Within ωB97M-V//ωB97X-D3(BJ), dissociative electron capture by gaseous Rh(O)H to give RhO + H⁻ (remark: not checked against measurements) is found to have a thermochemical reaction threshold ΔE(0 K) of 1.69 eV.

Within B2GP-PLYP-D3(BJ)//ωB97X-D3(BJ), the electron-impact fragmentation of NF₂Br gas into the cation NF₂⁺ and the atomic anion Br⁻ (remark: not checked against measurements) is found to have a thermochemical reaction threshold ΔE(0 K) of 9.33 eV.

the electron-impact fragmentation of SiH₂FI gas into the cation SiHFI⁺ and the atomic anion H⁻ was studied in r2SCAN-D4//ωB97X-D3(BJ) (remark: not checked against measurements), where its thermochemical reaction threshold ΔE(0 K) equals 10.85 eV.

Within PBE0-D3(BJ)//ωB97X-D3(BJ), the gas-phase DEA reaction NbFCl + e⁻ → NbF⁻ + Cl (remark: not checked against measurements; a ground state's spin is unsure) is found to have a thermochemical reaction threshold ΔE(0 K) of 4.32 eV.

the gas-phase dissociative electron attachment e⁻ + YI → Y + I⁻ was studied in B2GP-PLYP-D3(BJ)//ωB97X-D3(BJ) (remark: not checked against measurements; an atom's spin-orbit lowering may be too small), where its thermochemical reaction threshold ΔE(0 K) equals 0.95 eV.

Within PBE0-D3(BJ)//ωB97X-D3(BJ), the electron-impact fragmentation of IrI(CO) gas into the anion IrI⁻ and the cation CO⁺ (remark: not checked against measurements; a ground state's spin is unsure) is found to have a thermochemical reaction threshold ΔE(0 K) of 14.71 eV.

the gas-phase dissociative electron attachment e⁻ + AlH3(CO) → AlH2(CO) + H⁻ was studied in PBE0-D3(BJ)//ωB97X-D3(BJ) (remark: not checked against measurements), where its thermochemical reaction threshold ΔE(0 K) equals 2.34 eV.

Within PBE0-D3(BJ)//ωB97X-D3(BJ), the gas-phase dissociative electron attachment e⁻ + InCl3(AsH3) → InCl2(AsH3)⁻ + Cl (remark: not checked against measurements) is found to have a thermochemical reaction threshold ΔE(0 K) of 0.80 eV.

Within PBE0-D3(BJ)//ωB97X-D3(BJ), the gas-phase ion-pair formation e⁻ + SiBr2I2 → SiBrI2⁺ + Br⁻ + e⁻ (remark: not checked against measurements) is found to have a thermochemical reaction threshold ΔE(0 K) of 7.71 eV.

Within ωB97M-V//ωB97X-D3(BJ), the gas-phase DEA reaction SbCl₂ + e⁻ → SbCl⁻ + Cl (remark: not checked against measurements) is found to have a thermochemical reaction threshold ΔE(0 K) of 1.67 eV.

the gas-phase DEA reaction BCl₂I + e⁻ → BCl₂⁻ + I was studied in PBE0-D3(BJ)//ωB97X-D3(BJ) (remark: not checked against measurements), where its thermochemical reaction threshold ΔE(0 K) equals 2.24 eV.

Within ωB97M-V//ωB97X-D3(BJ), the gas-phase dissociative electron attachment e⁻ + Mo(SiMe3)F5 → MoF5⁻ + SiMe3 (remark: not checked against measurements; the neutral has a lower form) is found to have a thermochemical reaction threshold ΔE(0 K) of -1.77 eV.

Within B2GP-PLYP-D3(BJ)//ωB97X-D3(BJ), the gas-phase dissociative ionization e⁻ + Co(MeCp) → Co⁺ + MeCp + 2 e⁻ (remark: not checked against measurements) is found to have a thermochemical reaction threshold ΔE(0 K) of 10.26 eV.

the gas-phase ion-pair formation e⁻ + SnEt2Cl2 → SnEt2Cl⁺ + Cl⁻ + e⁻ was studied in B2GP-PLYP-D3(BJ)//ωB97X-D3(BJ) (remark: not checked against measurements), where its thermochemical reaction threshold ΔE(0 K) equals 7.25 eV.

the gas-phase DEA reaction MoH₄ + e⁻ → MoH₃⁻ + H was studied in r2SCAN-D4//ωB97X-D3(BJ) (remark: not checked against measurements), where its thermochemical reaction threshold ΔE(0 K) equals 1.42 eV.

the gas-phase dissociative electron attachment e⁻ + Cd(OH)2 → Cd(OH) + OH⁻ was studied in B2GP-PLYP-D3(BJ)//ωB97X-D3(BJ) (remark: not checked against measurements), where its thermochemical reaction threshold ΔE(0 K) equals 1.72 eV.